Computed values

PBEsol predicts that NaCaTeI (No. 160) has a harmonic average of the effective mass of holes over crystal directions of 0.703 m0, a shear modulus (VRH average) of 11.78 GPa, a Hill-averaged Young's modulus of 29.93 GPa, a c11 of 42.88 GPa and a c12 of 14.60 GPa.

AM05 predicts that BeHg2Zn2S5 (R3m) has a harmonic average of the effective mass of holes over crystal directions of 0.343 m0.

r²SCAN gives Ga5PAs2Sb2 (Imm2) a harmonic average of the effective mass of holes over crystal directions of 0.102 m0.

LDA predicts that Rb2SbF5 (No. 63) (remark: doubtful) has a harmonic average of the effective mass of holes over crystal directions of 7.406 m0.

PBEsol predicts that CsKCd2P2 (No. 164) has a harmonic average of the effective mass of holes over crystal directions of 0.084 m0, a shear modulus (VRH average) of 20.80 GPa, a Hill-averaged Young's modulus of 51.43 GPa, a c11 of 92.04 GPa and a c12 of 34.43 GPa.

r²SCAN predicts that Rb2CN2 (No. 12) (remark: doubtful) has a harmonic average of the effective mass of holes over crystal directions of 2.639 m0.

rVV10 predicts that Nb2W2O11 (No. 166) (remark: doubtful) has a harmonic average of the effective mass of holes over crystal directions of 2.612 m0.

TASK gives Ca4Bi6O13 (Amm2) a harmonic average of the effective mass of holes over crystal directions of 1.297 m0.

r²SCAN gives BeCdPo2 (No. 31) (remark: doubtful: two programs disagree under PBEsol) a harmonic average of the effective mass of holes over crystal directions of 0.129 m0.

PBEsol gives Cs2BaCaZnSe4 (No. 8) (remark: doubtful) a harmonic average of the effective mass of holes over crystal directions of 1.174 m0.

LDA predicts that Mg5VO6 (No. 12) (remark: doubtful) has a harmonic average of the effective mass of holes over crystal directions of 4.726 m0.

r²SCAN gives Mg6Se5S (No. 189) a harmonic average of the effective mass of holes over crystal directions of 0.502 m0, a highest Gamma-point phonon wavenumber of the calculated cell of 381.3 cm⁻¹ and a ΔE_mix vs. P63/mmc MgSe and P63/mmc MgS of 6.273 meV atom⁻¹.

MS0 predicts that Al4GaN3O3 (No. 25) (remark: doubtful) has a harmonic average of the effective mass of holes over crystal directions of 2.426 m0.

PBEsol+U predicts that SrCoO6I (No. 149) has a harmonic average of the effective mass of holes over crystal directions of 2.712 m0.

SOGGA predicts that Cd2GeSiP4 (No. 82) has a harmonic average of the effective mass of holes over crystal directions of 0.241 m0.

r²SCAN gives Cs2NaRhCl6 (No. 225) a harmonic average of the effective mass of holes over crystal directions of 3.469 m0.

r²SCAN gives NaLi3TiS4 (No. 215) a harmonic average of the effective mass of holes over crystal directions of 1.819 m0.

BLYP gives ScInN2 (No. 12) (remark: doubtful) a harmonic average of the effective mass of holes over crystal directions of 0.603 m0.

optB86b-vdW gives CdSb2 (No. 33) a harmonic average of the effective mass of holes over crystal directions of 0.335 m0.

TM gives BeCu2I4 (No. 121) a harmonic average of the effective mass of holes over crystal directions of 0.652 m0.

WC gives Sr4Mg2Sb3As (No. 8) a harmonic average of the effective mass of holes over crystal directions of 0.313 m0 and a ΔE_mix vs. Cmc21 Sr2MgSb2 and Cmc21 Sr2MgAs2 of 2.518 meV atom⁻¹.

MVS predicts that Sn3Si2Ge (No. 44) has a harmonic average of the effective mass of holes over crystal directions of 0.167 m0.

PBEsol gives Rb2ZnGeTe4 (No. 121) a harmonic average of the effective mass of holes over crystal directions of 0.642 m0, a shear modulus (VRH average) of 9.64 GPa, a Hill-averaged Young's modulus of 24.79 GPa, a c11 of 32.52 GPa and a c12 of 12.66 GPa.

r²SCAN predicts that K3VSe4 (No. 217) has a harmonic average of the effective mass of holes over crystal directions of 0.965 m0.

r²SCAN gives Ba2ICl3 (Cm) a harmonic average of the effective mass of holes over crystal directions of 1.651 m0.

LDA predicts that BaTeI (No. 71) has a harmonic average of the effective mass of holes over crystal directions of 1.298 m0.

r²SCAN gives Ba2BiI (No. 166) (remark: doubtful) a harmonic average of the effective mass of holes over crystal directions of 0.619 m0.

r2SCAN+D3(BJ) predicts that In3AlP3Sb (R3m) has a harmonic average of the effective mass of holes over crystal directions of 0.196 m0.

rVV10 predicts that As2S2Se (No. 166) (remark: doubtful) has a harmonic average of the effective mass of holes over crystal directions of 0.438 m0.

r²SCAN predicts that InCuHfSe3 (No. 63) (remark: doubtful) has a harmonic average of the effective mass of holes over crystal directions of 0.306 m0.

PBEsol gives chalcopyrite ZnGeN2 a harmonic average of the effective mass of holes over crystal directions of 0.406 m0, a shear modulus (VRH average) of 97.70 GPa, a Hill-averaged Young's modulus of 248.8 GPa, a c11 of 260.6 GPa and a c12 of 138.7 GPa.

PBEsol predicts that LiAgAlGaS4 (No. 82) (remark: doubtful) has a harmonic average of the effective mass of holes over crystal directions of 1.211 m0.